With r2SCAN, we obtain for Sr3Sn12P2Se13 (space group P1) (close pair) (remark: doubtful: the reference from which the result counts may be unsound) a pair interaction energy (negative = attractive) of -0.209 eV.

Calculations on ordered Ir3Te7.5Se0.5 (space group R-3) (close pair) with rMS-RPBEl (remark: doubtful: it includes the strain energy of another functional's geometry) yield a pair interaction energy (negative = attractive) of -0.004 eV.

With PET-OMAD-S (machine-learned potential), we obtain for Pt14BiSi20 (space group P1) (far pair) (remark: doubtful: the cells may differ in a second way, such as a distortion that only some of them made, so their differences needn't come from the stated change) a pair interaction energy (negative = attractive) of 0.145 eV.

Calculations on CdIn5Al6N12 (space group Pmm2) (far pair) with MS1 (remark: doubtful: it includes the strain energy of another functional's geometry) yield a pair interaction energy (negative = attractive) of 0.032 eV.

With r2SCAN, we obtain for Ag9Ga2Sn16 (space group I4mm) (middle pair) (remark: doubtful) a pair interaction energy (negative = attractive) of 0.012 eV.

Calculations on Cs2Fe2TeI7 (space group P1) (far pair) with r2SCAN (remark: not the ground state; doubtful: it includes the strain energy of another functional's geometry) yield a pair interaction energy (negative = attractive) of 0.171 eV.

With PET-MAD-S 1.6 (machine-learned potential), we obtain for Ge2MgSb7Te14 (space group P3m1) (middle pair) (remark: doubtful: it includes the strain energy of another functional's geometry) a pair interaction energy (negative = attractive) of 0.021 eV.

With BEEF-vdW, we obtain for Sr3Hf3HO8 (space group I4/mcm) (middle pair) (remark: doubtful: it includes the strain energy of another functional's geometry) a pair interaction energy (negative = attractive) of -0.462 eV.

With PBEsol, we obtain for Sc7BiTe2Se2 (space group P1) (close pair) (remark: doubtful: the cells may differ in a second way, such as a distortion that only some of them made, so their differences needn't come from the stated change) a pair interaction energy (negative = attractive) of -0.745 eV.

Calculations on ordered Si0.5Ge8.5C (space group Cm) (close pair) with PET-OMat-S (machine-learned potential) yield a pair interaction energy (negative = attractive) of 0.336 eV.

Calculations on Ta2Nb5MoAsP7 (space group Cm) (close pair) with r2SCAN yield a pair interaction energy (negative = attractive) of 0.046 eV.

With vdW-DF-C09, we obtain for K5SrNa2Ag4As4 (space group P1) (middle pair) (remark: doubtful: it includes the strain energy of another functional's geometry) a pair interaction energy (negative = attractive) of -0.011 eV.

Calculations on ordered Y2Ru3Si0.5Ge4.5 (space group P1) (far pair) with AM05 (remark: doubtful: it includes the strain energy of another functional's geometry) yield a pair interaction energy (negative = attractive) of 0.140 eV.

With PBEsol, we obtain for ZrIn7S8 (space group Cm) (far pair) (remark: doubtful: the reference from which the result counts may be unsound) a pair interaction energy (negative = attractive) of -0.315 eV.

With r2SCAN+D3(BJ), we obtain for Ag4Zn2Sn2S2Te5I (space group P1) (far pair) (remark: doubtful) a pair interaction energy (negative = attractive) of -0.193 eV.

With HSE06, we obtain for Y3Ta6ON11 (space group Cm) (middle pair) (remark: doubtful: it includes the strain energy of another functional's geometry) a pair interaction energy (negative = attractive) of 0.009 eV.

With HSE06, we obtain for Ca2Hf2Ge2O9Cl (space group P1) (close pair) (remark: doubtful: it includes the strain energy of another functional's geometry) a pair interaction energy (negative = attractive) of -3.614 eV.

Calculations on Ta6VMo5C2N6 (space group Cm) (far pair) with HSE06 (remark: doubtful: it includes the strain energy of another functional's geometry) yield a pair interaction energy (negative = attractive) of 0.063 eV.

Calculations on Cd3Hg2ZnSbSe5 (space group P1) (close pair) with PBEsol (remark: doubtful) yield a pair interaction energy (negative = attractive) of -0.616 eV.

Calculations on Ta2W4PS9Se2 (space group P1) (middle pair) with HSE06+D3(BJ) (remark: doubtful: it includes the strain energy of another functional's geometry) yield a pair interaction energy (negative = attractive) of -0.031 eV.

With HSE06, we obtain for Mg4MnNi7 (space group P2/m) (far pair) (remark: doubtful: it includes the strain energy of another functional's geometry) a pair interaction energy (negative = attractive) of 2.093 eV.

With HSE06, we obtain for Mg2Pb4Se5I (space group P3m1) (far pair) (remark: doubtful: it includes the strain energy of another functional's geometry) a pair interaction energy (negative = attractive) of -0.473 eV.

Calculations on Rh3Al2Pt22 (space group P1) (far pair) with optPBE-vdW (remark: doubtful: it includes the strain energy of another functional's geometry) yield a pair interaction energy (negative = attractive) of 0.249 eV.

With PBEsol, we obtain for a sheet of Ta3Mo3S5NSe6 (close pair) (remark: doubtful: the reference from which the result counts may be unsound) a pair interaction energy (negative = attractive) of -0.575 eV.